DFT results

Formula; Case; Theory; Remark; Result
InF3···H2O2 precursor complex on the gas-phase protolysis pathway to In(OOH)F2 + HF; singlet state; r²SCAN-D4//ωB97X-D3(BJ); not checked against measurements; relative enthalpy at 298 K (vs. separated reactants) -100.0 kJ mol⁻¹
CuInP2S6-type monolayer of AgScP2Se6; paraelectric phase, fully relaxed; LDA; "not checked against measurements; it has no polar well"; energy difference from the polar phase 0.0 meV per 10-atom cell
diffusion of O along the Ir(111)–α-Al2O3(0001) coincidence boundary, Al2O3 being Al-terminated; commensurate 3:1 interface supercell, rotated 30°, Al2O3 strained -1.1%/-1.1%; r2SCAN; "this method missed its lab check; an idealized interface; the cell's two interfaces act on each other across the thin layer"; "interstitial O migration energy along [-101] 1.06 eV; interstitial O migration energy along [1-21] 1.06 eV"
bond scission step c-[CH(SiI2)CHCHCHCH]* → c-[CH(SiI)CHCHCHCH]* + I* on the Sc/Si termination of ScSi(010) (lattice constants c < a < b); -; harmonic transition-state theory on r²SCAN+rVV10//rev-vdW-DF2; "the same calculation in rev-vdW-DF2 missed its lab check on barriers; only an estimate, as no saddle converged"; "200 °C forward rate constant, log10(k/s⁻¹) 11.3; 300 °C forward rate constant, log10(k/s⁻¹) 11.6; 400 °C forward rate constant, log10(k/s⁻¹) 11.8; base-10 logarithm of the per-site reverse rate constant in s⁻¹ at 300 °C and unit coverages 3.7"
(0001)-oriented wurtzite Al0.67Sc0.33N between shorted (110)-oriented molybdenum electrodes; 8 cation planes thick, ordered alloy with zigzag chains of the rarer cation, bcc Mo strained to fit the film, abrupt single-domain model, with 1/3 N removed for each outermost cation at its top interface, polarized away from the top interface, at the interface that the polarization points away from; r²SCAN+rVV10; not checked against measurements; "distance along the interface normal from the film's last cations to the 1st electrode layer 2.41 Å; corrugation of the electrode plane nearest the film 0.57 Å; area-normalized Bader charge of the adjacent half-electrode 0.29 e/nm²; average net charge on the film's outermost nitrogen atoms from Bader analysis -2.00 e; maximum height of the film's N atoms above its outermost cation plane 0.75 Å"
β-Si3N4(0001) surface with 6.0 NH2/nm² and 6.0 NH/nm²; "reaction N-H* + N-Mg(C5H5)* → (N)2Mg* + CpH (later ligand exchange; following N-H* + MgCp2 → N-Mg(C5H5)* + CpH; the grafted Mg is bonded to one N and two NH2 of the surface), simulation cell of area 1.50 nm²"; transition-state theory on HSE06-D3(BJ)//r²SCAN+rVV10; "r2SCAN+rVV10 missed its lab check on barriers; the products lie above the transition state"; "log₁₀(k/s⁻¹) for barrier crossing at 100 °C -7.5; log₁₀(k/s⁻¹) for barrier crossing at 200 °C -3.1; log₁₀(k/s⁻¹) for barrier crossing at 300 °C -0.3; log₁₀(k/s⁻¹) for barrier crossing at 400 °C 1.7"
amorphous GaZnO_x (Ga/Zn = 1/2); "O atom (neighbours Zn at 1.93 Å (which has 3 O), Zn at 1.95 Å (4 O), Zn at 1.98 Å (5 O), Zn at 2.01 Å (4 O); 2.67 Å from the defect) at an O vacancy holding one H (charge -1; as H on metal; the missing O was bonded to 1 Ga and 3 Zn; nearest metals Zn at 1.8 Å, Zn at 1.9 Å, Ga at 2.3 Å, Zn at 2.4 Å and Zn at 3.3 Å)"; HSE06 on r²SCAN geometries; "such values missed their lab check; a learned potential made the glass; metals trap two of the electrons, and in HSE06 such forms are almost never as stable as charge +1; includes a lasting rearrangement of the glass"; "oxygen-17 quadrupolar coupling C_Q -1.51 MHz; EFG asymmetry parameter η 0.28"
MeOH adsorbed on GaAs(100)-(2×2), ending in As-S pairs; coverage 0.78 × 10¹⁴ cm⁻², molecular state; r²SCAN+rVV10; not checked against measurements; adsorption energy (negative if bound) -0.55 eV